Computed values

Within r2SCAN+U and HSE06, CoO (R-3m) is found to have a strongest infrared line of 371 cm-1, a strongest infrared line's intensity of 753 km/mol, a total infrared intensity of 1183 km/mol and a highest polar longitudinal frequency of 581 cm-1. Experimentally, CoO (Fm-3m) has a zone-centre LO phonon of 546 cm⁻¹. beta-MnTe2O5 was studied in r2SCAN+U and HSE06, where its strongest infrared line equals 670 cm-1, its strongest infrared line's intensity equals 1109 km/mol, its total infrared intensity equals 6216 km/mol and its highest polar longitudinal frequency equals 782 cm-1. K3VO4 (I-42m) was studied in r²SCAN, where its strongest infrared line equals 784 cm-1, its strongest infrared line's intensity equals 1924 km/mol, its total infrared intensity equals 3558 km/mol and its highest polar longitudinal frequency equals 861 cm-1. Within r²SCAN, monoclinic CsSr(N3)3 (C2/c) is found to have a strongest infrared line of 2169 cm-1, a strongest infrared line's intensity of 3172 km/mol, a total infrared intensity of 6105 km/mol and a highest polar longitudinal frequency of 2239 cm-1.